First-principles data

DD-PBE0 on HSE06 geometries predicts that Mo on Ti's site in rutile TiO2 (space group P42/mnm) (charge +1, spin 1/2, about Cs symmetry, nucleus: Ti with 6 O at 1.91 to 2.02 Å, 2.99 Å from the atom with the most spin, mean of 2 alike) (remark: hardly checked against measurements for such a metal; its structure isn't quite that of the measured centre) has an A_iso(⁴⁷Ti) of -9.25 MHz and a dipolar hyperfine constant T for ⁴⁷Ti (A∥ = a_iso + 2T) of 0.23 MHz.